First-principles data

formula & case & theory & remark & quadrupole coupling C_Q of ¹¹⁵In [MHz] \\
\hline
a-InGaZnO$_4$ & In atom (bonded to 6 O at 2.05 to 2.34 Å), defect-free quenched configuration #5 & r2SCAN with semicore states & such values missed their lab check, which had only other elements; a learned potential made the glass; the sign means little, as η is near 1 & -295 \\